WMo<sub>6</sub> (R-3), under biaxial strain of -3% in the (0001) plane | DFT-PBEsol | strain perpendicular to the (0001) plane: 3.263 %
TaZrS<sub>3</sub>Te (P3m1), external pressure of 0.5 GPa | r2SCAN+rVV10 | mean density of states in a window of roughly ±0.2 eV centred on E<sub>F</sub>: 0.526 states/eV per atom